formula & system & method & remark & harmonic vibrational frequency [cm⁻¹] \\
\hline
hydroxylated α-cristobalite SiO$_{2}$(101) (single silanols, 4.9 OH/nm²) & band of the bend of OH bonded to Hf and Si (one mode per cell) at the reacting site before the step O-HfBr3* + H → O-HfBr2* + HBr (earlier: HfBr4 binds at O-H and loses Br as HBr), 1.6 nm² cell & rev-vdW-DF2 & such values missed their lab check in r2SCAN+rVV10 & 1129 \\